| crystal | space group | case | functional | calculated max. energy gap near E_F [eV] | calculated electronic gap between occupied and empty levels [eV] | total spin moment per cell [Bohr magnetons] | highest spin moment of any atom [Bohr magnetons] |
|---|---|---|---|---|---|---|---|
| Cu2HgSiS2Se2 | Fmm2 | Fe substituting for Si, 1 in 4 | DD-r2SCANH | 0.508 | 0.000 | 4 | 3.645 |